DFT results

- PtNiSi2 (Pmc21, no. 26), Vac_Ni×, 32-atom cell: PBEsol mean outward shift of the defect site's first shell of neighbours -0.065 Å, largest shift of a host atom 0.182 Å
- ScCd3 (P63/mmc), neutral Cd interstitial, 24-atom cell, Cd-rich: r²SCAN defect formation energy 2.29 eV
- (010) orthorhombic PdGe surface, 3.6 Å film: r²SCAN (remark: doubtful: it includes the strain energy of another functional's geometry) surface energy 0.99 J/m²
- RuFe2Ni (P4/mmm), (110) surface, 8.4 Å film: SevenNet-0 (machine-learned potential) surface energy 1.42 J/m²
- (11-20) Si2CGe surface (P3m1, no. 156), 3.5 Å film: LDA density of states within about 0.2 eV of the Fermi level 0.106 states/eV per atom
- TaMoSe4 (Cm, no. 8), 2D sheet, 2 layers: rVV10 cleavage energy 0.51 J/m²
- Al2TeSe (R3m), sheet, 3 layers: PBE+D3(BJ) (remark: doubtful) electron affinity 4.17 eV
- As2Te3, 2D sheet: HSE06@PBE ionization potential 5.29 eV
- (110) TiGeSi surface (F222, no. 22), 6.3 Å film: LDA work function 4.77 eV
- (11-20) Cr2SbTe surface (P-6m2, no. 187), 8.0 Å film: PET-OMat-S (machine-learned potential) surface energy 0.63 J/m²
- L10 AgAu (P4/mmm): PBE volume 17.8 Å³ per atom
- rock-salt SrS: HSEsol calculated smallest direct gap 3.745 eV [expt.: smallest direct gap = 4.83 eV (NaCl type, single crystal, 2 K, direct gap at X point)]